{"formula": "Hf2Ni2Zn3", "sg": "C2/m", "case": "(100) surface, 8.2 Å film", "xc": "r2SCAN meta-GGA", "computed band gap [eV]": 0.00}
{"formula": "Cs2SnCl2At2", "sg": "I4/mmm", "case": "Ga substituting for Sn, 1 in 5", "xc": "r2SCAN meta-GGA", "remark": "doubtful", "net spin moment of the cell [μB]": 0.500, "largest spin moment on one atom [μB]": 0.144}